Q: What does r2SCAN+rVV10 give for orthorhombic PtSi2P4 (Pna21)?
A: The computed direct band gap is 0.67 eV.

Q: What does r2SCAN+rVV10 give for orthorhombic GeTeSe (Pbcn)?
A: The computed direct band gap is 0.69 eV.

Q: What does HSE give for In2GeS (I-42d)?
A: The computed direct band gap is 0.68 eV and the computed electronic band gap E_g with SOC included is 0.66 eV.

Q: What does r²SCAN give for ReO3-type AlF3?
A: The computed direct band gap is 9.52 eV.
In the lab, AlF3 (R-3c) shows a band gap of 11.0 eV (approximate value).

Q: What does HSE give for monoclinic silver tungsten oxide (Ag3W2O8) (C2/m)?
A: The computed direct band gap is 1.71 eV, the computed electronic band gap E_g with SOC included is 1.66 eV, the crystallographic density D_x is 6.39 g/cc and the energy above the convex hull of competing phases is 68 meV atom⁻¹.

Task: estimate the r²SCAN result for hexagonal Ba2ThGeO6 (P63/mmc).
Answer: computed direct band gap 4.63 eV

Q: What does HSE give for KF3 (I4/mcm)?
A: The computed direct band gap is 4.82 eV and the crystallographic density D_x is 2.42 g/cc.

Q: What does r²SCAN give for monoclinic calcium zinc hafnium nitride (CaZnHf2N4) (Cm)?
A: The computed direct band gap is 1.51 eV.